First-principles data

ZnSnP2 [P-4m2], +2% biaxial strain in the (001) plane, other dimensions held by HSEsol => theoretical smallest direct gap 1.108 eV [measured: unstrained ZnSnP2 (chalcopyrite, I-42d): band gap = 1.45 eV]
Mg2Hg3Te5 [#119] by DFT (LDA) => theoretical smallest direct gap 0.372 eV
BaAl2SiSe6 [#1], -1.2% equibiaxial strain in (010) by evGW0@PBEsol => theoretical smallest direct gap 3.649 eV
KBrCl2 [#166] by DFT (PBEsol) => theoretical smallest direct gap 2.537 eV